First-principles data

According to LMBJ, MgGeO3 (magnesium metagermanate) (P2_1/m) has an electron band mass of 0.52 m_0.
At the MACE-MPA-0 (machine-learned potential) level, Mg4Zn4S7Se (P3m1) (-3% biaxial strain parallel to (10-10)) shows a cell volume per atom of 21.5 Å³ per atom.